At the r2SCAN level, O at an interstitial site neighboring substitutional B on the C site in 4H-CSi (4H polytype, charge -1, on the C site with 4 Si at 1.89 Å) (remark: such values missed their lab check; the frozen core may make Si's shifts 10 to 20% too large) shows an initial-state Si 2p binding-energy shift from the perfect crystal (mean over 2 atoms 2.0 Å from the defect's centre) of -1.32 eV, an initial-state Si 2p binding-energy shift from the perfect crystal (one atom 2.1 Å from the defect's centre) of -0.45 eV, an initial-state Si 2p binding-energy shift from the perfect crystal (one atom 2.4 Å from the defect's centre) of -1.20 eV, an initial-state Si 2p binding-energy shift from the perfect crystal (one atom 2.5 Å from the defect's centre) of -0.09 eV and an initial-state Si 2p binding-energy shift from the perfect crystal (one atom 4.2 Å from the defect's centre) of -0.51 eV.

At the optB88-vdW//rev-vdW-DF2 level, the reaction CHNH2* → CNH2* + H* on W(110) (remark: the same calculation in rev-vdW-DF2 missed its lab check) shows an activation barrier from the adsorbed reactant of 0.32 eV.

According to transition-state theory on r2SCAN+rVV10, MoCl5 adsorbed on a full inhibitor layer of 1,3-dimethylimidazol-2-ylidene (bound by IMe → C5H7N2* + ½ H2; 3.4 per nm²) on bare TiN(100) surface (1.78 nm² cell) (remark: not checked against measurements; with estimated vibrations) has a Arrhenius activation energy of molecular desorption (400 °C) of 4.79 eV, a log10 of the prefactor of molecular desorption in s⁻¹ (400 °C) of 19.3, a log10 of the rate constant of molecular desorption in s⁻¹ (250 °C) of -26.9, a log10 of the rate constant of molecular desorption in s⁻¹ (400 °C) of -16.6 and a log10 of the rate constant of molecular desorption in s⁻¹ (550 °C) of -10.1.

At the transition-state theory on rev-vdW-DF2//r2SCAN+rVV10 level, the reaction Ru(EtCp)(NC4H4) → Ru(EtCp)* + NC4H4* (Ru(EtCp)(NC4H4) = (ethylcyclopentadienyl)(pyrrolyl)ruthenium) at a full inhibitor layer of acetylacetone (enol) (bound by Hacac → C5H7O2* + ½ H2; 2.5 per nm²) on clean ruthenium (0001) surface (1.57 nm² cell, gas at 10 Pa) (remark: not checked against measurements; an unconfirmed saddle; the inhibitors move aside, over an unknown barrier; the top may be a constrained point on the way into the layer; with estimated vibrations) shows a log10 of the rate constant of the reaction from the adsorbed state in s⁻¹ (250 °C) of -4.6.

At the r2SCAN level, an O atom (bonded to 2 In and 2 Zn; 2.80 Å from the defect) at interstitial H (charge -1; as H on metal; nearest metals Zn at 1.7 Å, Zn at 1.8 Å, In at 2.4 Å, In at 3.2 Å and Ga at 3.2 Å) in a-In–Ga–Zn–O with cation ratio In:Ga:Zn = 4:2:3 (remark: not checked against measurements; a learned potential made the glass; usually not the lowest form at this charge; includes a lasting rearrangement of the glass; without the cell's charged background, about 0.2 eV higher per unit of positive charge; with the core hole its sign may differ) shows an initial-state O 1s binding-energy shift (relative to its element's mean in the defect-free film) of 0.50 eV and an initial-state O 1s binding-energy shift (relative to the same atom without the defect) of 0.15 eV.

According to PBE0-D3(BJ), the gas-phase reaction BH3(CO) → BH3 + CO (remark: this method missed its lab check) has a bond dissociation enthalpy at 298 K of 145.2 kJ/mol and a reaction entropy at 298 K and 1 bar of 136 J/(mol K).

At the LAK on r2SCAN geometries level, an O atom (bonded to 3 In and 1 Zn; 2.68 Å from the defect) at interstitial H (charge -1; as a hydroxyl; nearest metals In at 2.3 Å, Zn at 2.3 Å, In at 2.4 Å, In at 2.5 Å and In at 2.9 Å) in amorphous indium-zinc oxide (2:1 In:Zn) (remark: such values missed their lab check; a learned potential made the glass; it may ionize in a larger cell; metals trap two of the electrons, and in HSE06 such forms are almost never as stable as charge +1; includes a lasting rearrangement of the glass) shows a quadrupole coupling C_Q of ¹⁷O of 2.76 MHz.

At the r2SCAN+rVV10 level, layered hexagonal Al₀.₆₇Sc₀.₃₃N doped with 8.33 cat% Ga, held flat (clamped to the wurtzite phase's (0001) plane at -1% biaxial strain, one quasi-random Al28Sc16Ga4N48 cell) shows an effective coordination number of N of 3.4 and a mean bond length of N of 1.882 Å.

According to HSE06 on r2SCAN geometries, an O atom (of a hydroxyl; neighbours In at 2.18 Å (which has 5 O), In at 2.25 Å (5 O), In at 2.29 Å (6 O); H at 1.007 Å; 1.01 Å from the defect) at interstitial H (charge +1; as a hydroxyl; nearest metals In at 2.5 Å, In at 2.7 Å, In at 2.7 Å, Ga at 2.8 Å and Ga at 2.9 Å) in amorphous In-Ga oxide (In:Ga = 3:1) (remark: such values missed their lab check; a learned potential made the glass; includes a lasting rearrangement of the glass) has a quadrupole coupling C_Q of ¹⁷O of -4.26 MHz and a field-gradient asymmetry η of 0.62.

According to a collision-limit estimate on PBE0-D3(BJ), the gas-phase reaction Ca(guan)2 → Ca(guan) + guan (guan: N,N'-diisopropyl-2-dimethylamidoguanidinato) (remark: not checked against measurements) has a log10 of an upper bound on the high-pressure rate constant in s⁻¹ (200 °C) of -23.5, a log10 of an upper bound on the high-pressure rate constant in s⁻¹ (300 °C) of -15.6 and a log10 of an upper bound on the high-pressure rate constant in s⁻¹ (400 °C) of -10.1.

According to rev-vdW-DF2//r2SCAN+rVV10, the reaction Hf(NEtMe)4 → Hf(NEtMe)3* + NEtMe* (opening one of the surface's Si-Si bonds; Hf(NEtMe)4 = tetrakis(ethylmethylamido)hafnium) on Si(100)-(2×1):H with one H per dimer atom (1.18 nm² cell) (remark: r2SCAN+rVV10 missed its lab check on barriers; crowded by its periodic images) has an activation barrier (from the adsorbed state) of 1.24 eV and a transition-state energy (relative to the separated reactants) of 0.48 eV.

At the PBEsol on r2SCAN+rVV10 geometries level, a free-standing (112) film of 8 cation layers cut from tetragonal (P42/nmc) HfO2 (indexed on a 3.6 × 3.6 × 5.2 Å cell, with 3 HCl taken up on each face per 36 Å² cell) (remark: not checked against measurements; it may have no barrier to the lower form; sensitive to the arrangement of H; only metastable) shows a magnitude of the difference between its faces' vacuum levels of 0.00 eV.

According to r2SCAN+rVV10, the reaction O-Hf(NEtMe)3* + H2O → O-Hf(NEtMe)2(OH)* + HNEtMe (co-reactant's ligand exchange; following O-H* + Hf(NEtMe)4 → O-Hf(NEtMe)3* + HNEtMe; the grafted Hf is bonded to two O of the surface) on hydroxylated (-111) surface of monoclinic ZrO₂, bearing 4.5 bridging OH groups per square nanometre (1.33 nm² cell) has a zero-point correction to the activation barrier (from the adsorbed state) of -0.10 eV, a zero-point correction to the transition-state energy (relative to the separated reactants) of 0.02 eV, a zero-point correction to the adsorption energy before reaction of 0.12 eV and a zero-point correction to the reaction energy (from the separated reactants to the separated products) of 0.06 eV.

According to PBEsol + Landauer transport, the hcp Ru(0001) / P63/mmc Al3Ir(11-20) junction (listed from the bottom up, matched at 17:2 surface cells, strained by up to 2.5%, each crystal's close-packed rows turned from the last one's by 9°) (remark: the same calculation in r2SCAN missed its lab check on sharp joins of pure metals; an idealized interface) has a specific resistance of 4.93 fΩ m², a mean electron reflection probability (incident from the lower Ru) of 91.8 %, a mean electron reflection probability (incident from the upper Al3Ir) of 41.5 % and a Landauer conductance per area of 0.1354 ×10¹⁵ S/m².

At the ωB97M-V/SMD//B3LYP-D4 level, the second transition state in the aqueous cleavage of the Zn-O bond of Zn(OH)(H2O)2-OZn(OH)(H2O)2 (a cluster model of an oxide of In, Ga, Zn or Sn, such as IGZO or ITO) by F⁻ (3 further explicit waters, etchant at 1 mol/L, a path on which the metal first binds the new group; at this point: Zn-O breaks) shows an intrinsic atomic orbital charge on the central Zn of 1.54 e and an intrinsic atomic orbital charge on the leaving O of -1.08 e.

At the r2SCAN+rVV10 level, one CO molecule in amorphous SiOC (9 at.% C, no H, modeled as Si₄₂C₁₀O₆₄) (at one cell's lowest site, centred 3.19 Å from the nearest atom of the undisturbed glass, closest contact C to O 3.03 Å) (remark: not checked against measurements; the glass is a bond-switching model; for the intact gas, which may also react with the glass) shows a solution energy (from the free gas, negative if bound) of -0.35 eV and a zero-point correction to the solution energy of 0.03 eV.

At the r2SCAN+rVV10//rev-vdW-DF2 level, the reaction Mo(Cp)* + H* → Mo* + CpH* on Mo(110) (remark: this method puts whole depositions too far uphill) shows a reaction energy (each species adsorbed separately) of 0.68 eV.

According to a mean-field microkinetic model on r2SCAN+rVV10//rev-vdW-DF2 (worse than guessing on published processes), thermal ALD of Al₃Ta on Al-terminated Al₃Ta(110) using TaF₅, Al(CH₃)₂Cl and H₂ in sequence (doses: 10 Pa for 2 s then 100 Pa for 10 s then 100 Pa for 10 s, with 5 s purges) (remark: this model missed its lab check; saturation is unsure, as dense layers rebuild the surface; self-limited growth, off the film's composition, with solid TaC favoured; not yet steady) has a net Al growth per cycle (200 °C) of 0.15 atoms/nm² and a net Ta growth per cycle (200 °C) of 0.30 atoms/nm².

At the r2SCAN level, an interface-adjacent O vacancy in the Al₂O₃/In₀.₅Ga₀.₅As(001) heterostructure with a cation-terminated In₀.₅Ga₀.₅As surface (4.5 Å into the amorphous Al2O3 from interface 2, the lower cation-terminated (001) face of In0.5Ga0.5As against Al2O3, at a site bonded to 3 Al, Fermi level at the VBM of In0.5Ga0.5As, against O2 molecules) (remark: one site in one model; a lower structure may be missing; not checked against measurements) shows a formation energy (charge +2) of 3.43 eV.

At the r2SCAN+rVV10 level, polar orthorhombic (Pca21) ZrO₂ with Ga on 3.12% of the cation sites and Ta on 3.12% of the cation sites (stress-free, one quasi-random Zr30GaTaO64 cell, uniform polarization reversal with the polar and spacer layers swapping roles) (remark: the band's highest image may be no saddle; another path to the same state is lower) shows a volume per cation site (at the transition state) of 36.43 Å³ and a theoretical band gap (at the transition state) of 4.7 eV.

At the B2GP-PLYP-D3(BJ)//ωB97X-D3(BJ) level, the gas-phase dissociative ionization e⁻ + InMe3(py) → InMe3 + pyridine⁺ + 2 e⁻ (py: pyridine) (remark: not checked against measurements) shows a thermochemical threshold energy at 0 K of 9.91 eV.

According to unimolecular rate theory on CCSD(T)//PBE0-D3(BJ), gaseous [CH3][N]1[SiH]2[N]([CH3])[C]12[CH3] (10 Pa in 100 Pa of N2) (remark: the same calculation in ωB97M-V missed its lab check on main-group rates; faster routes may be missing) has a log10 of an upper bound on the total one-step unimolecular decomposition rate in s⁻¹ (100 °C) of -19.9, a log10 of an upper bound on the total one-step unimolecular decomposition rate in s⁻¹ (200 °C) of -11.8, a log10 of an upper bound on the total one-step unimolecular decomposition rate in s⁻¹ (300 °C) of -6.5, a log10 of an upper bound on the total one-step unimolecular decomposition rate in s⁻¹ (400 °C) of -2.7 and a temperature at which an upper bound on the total one-step unimolecular decomposition rate reaches 0.01 s⁻¹ of 425 °C.

According to r2SCAN-D4//ωB97X-D3(BJ), the gas-phase dissociative electron attachment e⁻ + SiH(OEt) → Si(OEt)⁻ + H (remark: not checked against measurements) has a thermochemical threshold energy at 0 K of 2.41 eV.

According to CCSD(T) with measured sublimation enthalpies and rev-vdW-DF2's formation energy of the solid, the reaction MoI4(g) + 3 SiH4(g) → MoSi2(s) + SiI4(g) + 6 H2(g) has a reaction enthalpy at 298 K of -4.49 eV.

According to transition-state theory on r2SCAN+rVV10 (no better than guessing on published processes), the initial uptake of bis(ethylcyclopentadienyl)ruthenium after the inhibitor aniline (100 Pa; a layer with a one-molecule gap in each cell wherever it stays) on bare ruthenium(0001) versus amorphous Ta₂O₅, OH coverage 4.7 nm⁻² (precursor at 10 Pa) (remark: this method missed its lab check on sticking probabilities; first steps on ideal surfaces, not a film's selectivity; one patch of a glass that a learned potential made; the slab has a lower form; this approach missed its lab check on selectivity; uptake on Ru(0001) may be too high; uptake on Ta2O5 is rough) has a log10 of the uptake rate on Ru(0001) over that on Ta2O5 (250 °C) of 19.9 and a log10 of the uptake rate on Ru(0001) over that on Ta2O5 (350 °C) of 16.6.

According to r2SCAN with semicore states, a Zn atom (bonded to 4 O at 1.87 to 2.11 Å) in amorphous gallium-zinc oxide (1:1 Ga:Zn) (defect-free, quenched sample 2) (remark: such values missed their lab check; a learned potential made the glass) has a quadrupole coupling C_Q of ⁶⁷Zn of -26.3 MHz.

According to PBEsol + defect scattering theory, Ga on Ti's site in TiSi2 [Fddd] (with a the shortest axis and c the longest) (remark: not checked against measurements) has a residual resistivity in the dilute limit (averaged over directions) of 34.1 μΩ cm per at.%.

According to CCSD(T)-corrected RPA+rSE//r2SCAN+rVV10, SiH₄ on non-crystalline SiO₂ with 2.1 O–SiMe3 and 2.1 OH per nm² (coverage 0.69 per nm², intact) (remark: not checked against measurements; distant slab atoms move, so it may depend on the cell's size; one small patch, and a learned potential made the glass; the surface is metastable, as it has a lower form) has an adsorption energy (negative if bound) of -0.31 eV.

According to r2SCAN + harmonic transition-state theory, a C_3≡Si• defect near the interface of SiO₂ on the polar faces of 4H-SiC (0.8 Å into the 4H-SiC from interface 1, the Si face, (0001), of 4H-SiC against SiO2, total charge 0, reaction: Si-H + H2O → Si-OH + H2) (remark: one path at one site in one model; only H's modes are counted; no tunnelling; not checked against measurements) has a kinetic isotope effect on the forward rate, hydrogen over deuterium (at 125 °C) of 3.4, a kinetic isotope effect on the forward rate, hydrogen over deuterium (at 400 °C) of 1.9, a kinetic isotope effect on the reverse rate, hydrogen over deuterium (at 125 °C) of 1.2 and a kinetic isotope effect on the reverse rate, hydrogen over deuterium (at 400 °C) of 1.3.

At the ωB97X-D3(BJ) level, gaseous RhCp(C2Me2) (name: (2-butyne)(cyclopentadienyl)rhodium) shows a Hirshfeld charge on the Rh atom of 0.26 e, a Hirshfeld charge on the cyclopentadienyl ligand of -0.10 e and a Hirshfeld charge on the 2-butyne ligand of -0.15 e.

At the PBE0-D3(BJ)//ωB97X-D3(BJ) level, the gas-phase dissociation Si(NH2)(OMe)2 → Si(OMe)2 + NH2 (remark: not checked against measurements) shows a bond dissociation energy at 0 K of 2.53 eV.

At the r2SCAN-D4/SMD//B3LYP-D4 level, the aqueous oxidation of the Ga-P bond of Ga(OH)2(H2O)-PH2 (a cluster model of GaP) by H2O2 with H3O⁺ (3 further explicit waters, etchant at 1 mol/L, its parts already together, multistep oxidation) (remark: this method missed its lab check; includes the metal's uptake of water; the metal may hold too few waters) shows a Gibbs energy of the reactant complex relative to the separated reactants (25 °C) of -41.2 kJ/mol, a Gibbs energy of the first transition state relative to the separated reactants (P-O forms, O-O breaks and 2 H transfers, 25 °C) of 12.8 kJ/mol, a Gibbs energy of the first intermediate relative to the separated reactants (with the bond whole and no new group other than water on the metal after the oxidant has split, 25 °C) of -364.4 kJ/mol, a Gibbs energy of the second transition state relative to the separated reactants (H transfer, 25 °C) of -365.7 kJ/mol, a Gibbs energy of the second intermediate relative to the separated reactants (with the bond whole and no new group other than water on the metal after the oxidant has split, 25 °C) of -371.7 kJ/mol and a Gibbs energy of the third transition state relative to the separated reactants (Ga-O forms, 25 °C) of -354.6 kJ/mol.